Calculated properties

formula, space group, system, method, E_surf [J/m^2]
Pd5S2, C2/c, (31-1) surface, r2SCAN, 0.68
BaSi6ON8, Imm2, (101) surface, r2SCAN, 2.06
AlNaTe2, I4/mcm, (110) surface, r2SCAN+rVV10, 0.26
HgK, P-1, (010) surface, r2SCAN, 0.20
La3N6Ta2, I4/mmm, (101) surface, r2SCAN, 1.33
Mg4SSe2Te, Pmn21, (120) surface, r2SCAN, 0.46
Cu4Si2Y, Cmmm, (041) surface, r2SCAN, 1.41
AlCo4Ge3, R3, (11-20) surface, PBEsol, 1.92